Computed values

Q: What does HISS give for interstitial H near the interface of SiO2 on relaxed Si0.75Ge0.25(001) (on the a-SiO2 side, 5.8 Å from interface 2, bonds: 1 O at charge +1, 1 Si at charge -1) (remark: one site in one model; shallow levels aren't counted; its depth differs with its charge)?
A: The stable defect charge at E_F − E_V = 0, with E_V that of Si0.75Ge0.25 is 1 e and the thermodynamically stable charge state at E_F = E_CBM in Si0.75Ge0.25 is -1 e.